First-principles data

Within HSE, PbO2 (space group I-42d) is found to have a calculated E_gap of 1.79 eV. In the lab, PbO2 (β, P42/mnm) shows an optical gap of 1.7 eV. Within G0W0 from HSE06 with spin-orbit coupling, ScRhTe (scandium rhodium telluride) (space group F4̄3m) (start: HSE06) is found to have a calculated E_gap of 0.83 eV.